First-principles data

crystal	space group	case	theory	remark	result
α-quartz GeO2	P3121	La migration by the interstitial mechanism, path: the lowest for long-range travel along one line, charge +3	HSE06	a rival form or path lies close; depends on the cell's size; not checked against measurements	lowest principal value of the saddle's elastic dipole less the ground state's orientation average (positive if it expands the crystal) -8.0 eV; middle principal value of the saddle's elastic dipole less the ground state's orientation average (positive if it expands the crystal) -1.5 eV; highest principal value of the saddle's elastic dipole less the ground state's orientation average (positive if it expands the crystal) 7.3 eV
aqueous conversion of [Ni(C3H4N2)2(OH)(H2O)3]⁺ (octahedral, triplet, ligand bound by 2 ring N, protonated at ring N ×2) to [Ni(C3H3N2)(C3H4N2)(H2O)4]⁺ (octahedral, triplet, ligand bound by 2 ring N, protonated at ring N)	-	balanced by liquid water; ligand, in any protonation state: pyrazole	r²SCAN-D4/SMD//B3LYP-D4 with no outer waters	not checked against measurements	standard Gibbs energy change at 25 °C -2.6 kJ/mol
the aqueous cleavage of the Ga-O bond of GaCl2(H2O)-OGa(OH)2(H2O) (a cluster model of Ga2O3) by H3PO4	-	3 further explicit waters, etchant at 1 mol/L, a path on which the metal first binds the new group	ωB97M-V/SMD//B3LYP-D4	this method missed its lab check; a structure keeps a stray imaginary mode; the metal has fewer neighbors than in many solids, so may react far more easily than its film; the metal may hold too few waters; ωB97M-V's barriers on metals are below measured ones; forms with a further bridge, which can be much lower, were left out	Gibbs energy barrier at 25 °C (largest rise from the reactants or any minimum reached first) 34.8 kJ/mol; log10 of the Eyring rate per bond in s⁻¹ (25 °C, 1 mol/L of etchant) 6.7
the gas-phase ligand exchange Mo(CH2CHCH2)Cp(CO)2 + GeH4 → MoHCp(CO)2 + GeH3CH2CHCH2	-	-	PW6B95-D3(BJ)//ωB97X-D3(BJ)	not checked against measurements	transition-state enthalpy at 298 K (relative to the separated reactants, singlet path, step 1 of 2) 147.2 kJ/mol
tungsten mononitride	Pm-3m, no. 221	Br at a vacancy trap on the N sublattice, Br adjacent to 4 W and 8 N	r2SCAN	rough, from a coarse k-mesh	relaxation volume 15.6 Å³
OH-terminated SiO2(101) (α-cristobalite, single silanols, 4.9 OH nm⁻²)	-	etch step (*CH2)(*O)2SiF + CH3F(g) → (*CH2)(*O)SiF2 + *OCH3 (CH3F breaking the Si-O back bond; CH2 in place of one of the site's O neighbours), computational cell spanning 1.63 nm² in the surface plane	RPBE//r²SCAN+rVV10	not checked against measurements	adsorption energy before reaction (negative if bound) -0.06 eV; reaction energy (from the separated reactants to the product) 1.67 eV; reaction energy (from the separated reactants to the product, at the best site found) 1.23 eV
otherwise H-covered diamond(001)-2×1	-	reaction C2H5* → H* + C2H4(g) (β-hydride elimination; the group's β H atom goes to the C atom that bore the alkyl) at the two atoms of one dimer (C-C2H5 and C-H), 1.01 nm² cell	RPBE//r²SCAN+rVV10	not checked against measurements	reaction energy (to the separated products) 0.18 eV
reaction Cu(hfac)(cod)* → Cu(hfac)* + cod* on Al-terminated θ-CuAl2(001) precovered with 1.6 hfac per nm²	-	1.83 nm² cell, cod: 1,5-cyclooctadiene, hfac: hexafluoroacetylacetonate	optB88-vdW//rev-vdW-DF2	the same calculation in rev-vdW-DF2 missed its lab check on clean surfaces' barriers; the barrier may be far too high, as the path may not begin at the reactant's lowest pose; the surface itself rearranges; the layer rearranges into a higher form than its reference, and a lower one may exist; further bonds break past the saddle	energy of the transition state relative to the gas-phase reactant -1.76 eV
hexagonal lanthanum(III) oxide	P-3m1, no. 164	Pt_{La} center	HSE06	spin-orbit coupling matters here, and is left out; less sure for a partly filled d or f shell; r2SCAN misplaces the host's 4f levels; the host's gap may be too narrow	transition level above valence band (+4/+1) 0.88 eV; transition level below conduction band (+4/+1) 4.35 eV; transition level above valence band (+1/-1) 1.72 eV; transition level below conduction band (+1/-1) 3.51 eV; transition level above valence band (-1/-3) 3.34 eV; transition level below conduction band (-1/-3) 1.89 eV
initial TS of Ga–P bond oxidation in Ga(OH)2(H2O)–PH2 (GaP cluster model) by H2O2 in aqueous solution	-	6 further explicit waters, etchant at 1 mol/L, multistep oxidation; at this point: Ga-O forms	ωB97M-V/SMD//B3LYP-D4	-	Ga-P Wiberg bond order (bond to the leaving group) 0.97; intrinsic atomic orbital charge on the central Ga 1.07 e; intrinsic atomic orbital charge on the leaving P -0.19 e; Ga-O Wiberg bond order (forming bond) 0.15
α-AlF3(01-12) with one added AlF3 unit	-	reaction Al(DME)* + 3 F* → AlF3(DME)(g) (DME = 1,2-dimethoxyethane) at the added Al atom (originally bonded to 5 F), 1.92 nm² cell	rev-vdW-DF2//r²SCAN+rVV10	not checked against measurements; a state may be metastable	desorption energy of the etch product 3.29 eV
dissociation step *CH3OH → *CH3 + *OH on Cl/Rh(211) with 5.6 Cl atoms per nm² already on the surface	-	1.07 nm² of surface per periodic cell	rev-vdW-DF2	not checked against measurements	reaction energy (each species adsorbed separately) 0.23 eV
ζ-niobia	-	W_{i} center, μi = μi(pure element) for every species	r²SCAN with HSE06 band edges	a lower state may be missing; an unsure finite-size correction; the guest may have taken a host atom's site; not checked against measurements	formation energy with Fermi level in mid gap -5.29 eV; most stable charge with Fermi level in mid gap 6 e
atomic fluorine on the stepped (211) surface of iridium	-	4 F adatoms per cell (5.5 nm⁻²), the most weakly bound one in its preferred site while the rest remain adsorbed	rev-vdW-DF2	-	largest displacement of a host atom (in the cell, from all its F atoms together) 0.06 Å; strain energy of the host lattice (in the cell, from all its F atoms together) 0.12 eV
rock salt magnesium monoxide	-	Pd_{Mg} center, M_tot = 1 μ_B at q = -1, M_tot = 0 μ_B at q = -2	DD-r²SCAN	-	transition level above valence band (-1/-2) 7.18 eV; transition level below conduction band (-1/-2) 1.44 eV
amorphous indium-zinc oxide (1:2 In:Zn)	-	O atom (bonded to 2 In and 2 Zn at 1.89 to 2.15 Å), quenched structure 7, no defects	r2SCAN	such values missed their lab check; a learned potential made the glass	quadrupole coupling C_Q of ¹⁷O -1.73 MHz; field-gradient asymmetry η 0.58